Computed values

formula, space group, case, method, remark, result, measured
Cu2InAlO4, P2/m, "neutral In-on-Al antisite, 32-atom cell, from the pure elements", PET-OMAD-S (machine-learned potential), -, formation energy E_f 3.73 eV, -
AlNO4, I-4, "(100) surface, 6.9 Å film", r²SCAN+rVV10, -, E_vac − E_CBM 4.58 eV, -
Ge, -, -, PET-OMAD-S (machine-learned potential), -, longitudinal acoustic velocity (polycrystalline average) 4.681 km/s; vt (polycrystal) 2.731 km/s; elastic-constant Debye temperature TD 318.0 K, "longitudinal speed of sound 5400 m/s, transverse speed of sound 3.207 km/s (cubic, 0 K), Debye temperature 366 K"
(001)-oriented rocksalt MgS surface, Fm-3m, d_slab = 13.1 Å, DFT-r2SCAN, doubtful: it includes the strain energy of another functional's geometry, surface formation energy 0.51 J m⁻², -